Within LAK on r2SCAN geometries, an O atom (bonded to 2 In and 2 Zn; 3.33 Å from the defect) at an O vacancy (charge 0; the missing O was bonded to 3 In and 1 Ga; nearest metals In at 1.7 Å, Ga at 1.8 Å, In at 2.4 Å, In at 2.6 Å and Zn at 3.3 Å) in amorphous InGaZnO4 of low density (5.53 g/cm³) (remark: such values missed their lab check; a learned potential made the glass) is found to have an electric quadrupole coupling constant C_Q of the O-17 nucleus of -2.60 MHz.